At the optB88-vdW//r2SCAN+rVV10 level, the reaction O-H* + Ru(EtCp)2 → O-Ru(EtCp)* + EtCpH (Ru(EtCp)2 = bis(ethylcyclopentadienyl)ruthenium) at a full inhibitor layer of acetic acid (bound by AcOH + OH* → C2H3O2* + H2O; 3.4 per nm²), less one molecule per cell, on amorphous WO3 with 4.1 OH per nm² (a model of tungsten's native oxide) (1.46 nm² cell) (remark: not checked against measurements; from a constrained structure, not a true saddle; its electronic state is in doubt; one patch of a glass that a learned potential made) shows an activation barrier (from the adsorbed state) of 1.37 eV.
At the DFT (r2SCAN) level, the Rh_Sn defect in rutile tin(IV) oxide (remark: this charge state isn't settled) shows a distance from the Rh atom to its nearest neighbour, O (charge +2) of 1.94 Å and a displacement of the Rh atom from the lattice site (charge +2) of 0.00 Å.
At the DD-PBE0 on HSE06 geometries level, the V_Ge–B_Ge pair in germanium (at the measured lattice, charge 0, spin 1/2, about Cs symmetry, nucleus: B with 3 Ge at 2.08 Å, part of the defect, 4.39 Å from the atom with the most spin) (remark: sensitive to the k-mesh) shows an isotropic ¹¹B hyperfine coupling a of 2.66 MHz, an axial ¹¹B hyperfine coupling b (A∥ = a + 2b) of 0.52 MHz, a quadrupole coupling eQVzz/h of ¹¹B of 3.04 MHz and a net spin on the atom (in its Voronoi cell) of 0.008 electrons.
According to DFT (r2SCAN), an In atom (bonded to 6 O; to 5 O without the defect; 2.55 Å from the defect) at an O vacancy (charge +2; the missing O was bonded to 2 In and 2 Zn; nearest metals Zn at 2.1 Å, In at 2.1 Å, In at 2.5 Å, Zn at 2.7 Å and Zn at 3.3 Å) in amorphous phase of In-Ga-Zn-O with 1:1:2 cation stoichiometry (remark: such values missed their lab check, which had only other elements; a learned potential made the glass) has a quadrupole coupling C_Q of ¹¹⁵In of 222 MHz and a field-gradient asymmetry η of 0.65.